Computed values

According to r2SCAN+rVV10, BCl3 on β-Si3N4(0001) with 6.0 F and 6.0 NH per nm² (molecular adsorbate, areal density 0.67 nm⁻²) has a nearest nonbonded approach of adsorbate B to surface F of 2.78 Å and a largest-magnitude change in B-Cl bond length on adsorption (signed) of 0.010 Å.